Calculated properties

Task: estimate the ωB97M-V/C-PCM//B3LYP-D4 result for HF2⁻/NH4⁺ etching of the Si-H bond of SiH3-H in water (reactants plus 3 explicit H2O, preformed etchant complex conc. 1 M, associative mechanism) (remark: this method missed its lab check).
Answer: activation free energy at 25 °C (largest rise from the reactants or any earlier minimum) 76.2 kJ/mol and base-10 logarithm of the per-bond Eyring rate in s⁻¹ at 25 °C and a pre-associated etchant concentration of 1 mol L⁻¹ -0.6

Task: estimate the HISS result for Sn on Si's site next to a vacancy of Si in α-quartz SiO2 (P3221) (net spin 0 μB at charge 0 and 1 μB at charge -1) (remark: a lower electronic state was found; the same atoms are lower as another defect; the carrier changes its orbital on the way; one vibration describes it poorly; such barriers missed their lab check, and real ones can be far lower).
Answer: non-radiative electron-capture barrier by Marcus theory, starting from charge state 0 0.14 eV, hole capture barrier Eb (classical, CCD, initial charge state q = -1) 0.11 eV and Marcus barrier for hole capture in charge state -1 0.00 eV

Q: What does rev-vdW-DF2 give for an ordered monolayer of the carboxylic acid C5H10O2 (R-COOH → RCOO* + ½ H2, R = butyl) on pristine Ta-terminated θ-TaN (0001) surface (coverage 5.38 molecules nm⁻², 2 per surface cell) (remark: not checked against measurements)?
A: The φ (uncoated substrate) is 5.28 eV.

Q: What does transition-state theory on RPBE//r2SCAN+rVV10 give for the reaction NH2* + H2O2 → OOH* + NH3 (surface group's replacement) on amorphous Si3N4 with 4.3 NH2 and 4.3 NH per nm² (A_cell = 1.16 nm²) (remark: not checked against measurements; its edge-sharing tetrahedra may be unusually reactive; one patch of a glass that a learned potential made)?
A: The base-10 logarithm of the forward reaction rate (s⁻¹ per vacant site) for the gaseous reactant at 1 Torr and 200 °C is -10.6, the base-10 logarithm of the forward reaction rate (s⁻¹ per vacant site) for the gaseous reactant at 1 Torr and 300 °C is -8.8, the base-10 logarithm of the forward reaction rate (s⁻¹ per vacant site) for the gaseous reactant at 1 Torr and 400 °C is -7.4, the base-10 logarithm of the forward reaction rate constant (s⁻¹) from the adsorbed complex at 100 °C is -4.9, the base-10 logarithm of the forward reaction rate constant (s⁻¹) from the adsorbed complex at 200 °C is -1.3 and the base-10 logarithm of the forward reaction rate constant (s⁻¹) from the adsorbed complex at 300 °C is 0.9.

Q: What does r2SCAN give for an In atom inserted into amorphous Ta4N5 (seeded in the largest open-volume sites and relaxed, site-averaged) (remark: this method missed its lab check; a learned potential made the glass; other atoms move most in some hops; an estimate, as the glass settled further at some sites; single hops understate the barrier to diffusion)?
A: The solution energy at the saddle point of the lowest-barrier hop, relative to bulk In is 3.56 eV.

Task: estimate the TASK result for substitutional Ge on an Hf site near the amorphous HfO2/amorphous SiO2 interface (site in the amorphous HfO2 film, 0.1 Å off interface 2, CN = 7 (O)) (remark: one site in one model; one charge is only metastable; the glass itself may hold the carrier; not converged with the cell's size; the same calculation in HSE06 missed its lab check).
Answer: trap energy ET − EV for the +1/0 transition, with respect to the a-HfO2 valence band -0.66 eV

Task: estimate the HSE06 on r2SCAN geometries result for a Zn atom (bonded to 5 O at 1.96 to 2.20 Å) in amorphous In-Ga-Zn oxide (In:Ga:Zn = 3:2:1) (defect-free, quenched sample 6) (remark: such values missed their lab check; a learned potential made the glass).
Answer: ⁶⁷Zn NMR quadrupolar coupling parameter C_Q 30.3 MHz

Task: estimate the r2SCAN+rVV10 result for a surface Si atom (bonded to 3 Si, and to Cl of the adsorbate; 0.2 Å above the adsorbate-free surface's top heavy atom) beside reacted SiH2Cl2 (split into ClH2Si (on Si) and Cl (on Si)) on bare Si(111), with adatoms and rest atoms (2×2) (coverage 0.65 per nm²) (remark: the real surface's full reconstruction is left out; other products may be lower).
Answer: bonded Si–Si distance 2.46 Å and Si–Cl bond length to the adsorbate 2.07 Å

Q: What does PBEsol on r2SCAN geometries give for an Ni atom inserted into amorphous GeSe (electron chemical potential at midgap) (remark: not checked against measurements; a learned potential made the glass)?
A: The stable charge state q is 0.00 e.

Task: estimate the B3LYP-D4/C-PCM result for the intermediate species in Nb–O bond rupture via H3PO4 attack on NbO(OH)2-ONbO(OH)2 (a molecular model of Nb2O5) in aqueous medium (3 further explicit waters, etchant at 1 mol/L, a path on which the metal first binds the new group; at this point: with the bond whole and a new group other than water on the metal).
Answer: niobium–oxygen separation along the bond to the leaving group 1.919 Å

Q: What does DD-PBE0 give for H_O (one H on an O site) in amorphous In-Hf-Zn oxide with In:Hf:Zn = 3:1:2 (remark: a learned potential made the glass; not checked against measurements)?
A: The standard deviation among sites of the energy per H to fill the vacancy from gaseous H2, empty vacancy at q = 0, filled vacancy at q = +1, Fermi level at the conduction band edge is 0.55 eV and the standard deviation among sites of the energy per H to fill the vacancy from gaseous H2, empty vacancy at q = +2, filled vacancy at q = +1, Fermi level at the conduction band edge is 0.37 eV.

Q: What does PBEsol on HSE06 geometries give for a S-on-O substitution (SO) in monoclinic Ga2O3 (charge +1, spin 1/2, on the O site with 3 Ga at a mean 1.91 Å, about C1 symmetry, nucleus: Ga with 6 O at 1.92 to 2.06 Å, 3.25 Å from the atom with the most spin) (remark: this charge is never the stable one)?
A: The ⁶⁹Ga quadrupole coupling constant is 7.88 MHz and the net spin within the atom's Voronoi cell is -0.002 electrons.

Task: estimate the rev-vdW-DF2//r2SCAN+rVV10 result for the reaction TiCl4 → TiCl3* + Cl* (dissociative adsorption) on clean InP(110) (in-plane supercell area 1.47 nm²) (remark: not checked against measurements).
Answer: adsorption energy before reaction (negative if bound) -0.99 eV and reaction energy with the separated reactants as the zero of energy, to the product -1.05 eV

Task: estimate the LC-ωPBE-D3(BJ)/SMD//B3LYP-D4 result for the wet-etch step in which aqueous F⁻ breaks the Si-O bond of the SiO2 cluster model Si(OH)2F-OSiH3 (1 additional explicit water molecule(s), etchant 1 mol/L, associative pathway) (remark: this method missed its lab check; the change with temperature is unreliable; with so few waters the barrier may be far off).
Answer: lg(k/s⁻¹) per bond from Eyring theory at 80 °C and c(etchant) = 1 mol/L 2.7

Q: What does HSE06 give for a Pt-on-Al substitution (PtAl) in alpha-Al2O3 (R-3c, rhombohedral) (charge -1, spin 1, about C3 symmetry, nucleus: O with 4 Al at 1.81 to 2.01 Å, 4.23 Å from the atom with the most spin, mean of 3 alike) (remark: the sign means little, as η is near 1)?
A: The ¹⁷O CQ is 2.17 MHz and the EFG asymmetry parameter η is 0.97.

Q: What does optB88-vdW//rev-vdW-DF2 give for SiCl2OH adsorbed on Si-terminated Mo3Si(110) precovered with 11.8 O per nm² (1.35 nm² cell) (remark: the same calculation in rev-vdW-DF2 missed its lab check on clean surfaces; the surface itself rearranges; the layer rearranges into a lower form than its reference)?
A: The formation energy w.r.t. H2O(g) + SiH4(g) + HCl(g) + H2(g) is -3.10 eV and the adsorption energy relative to that on the clean surface (positive = destabilized) is 0.74 eV.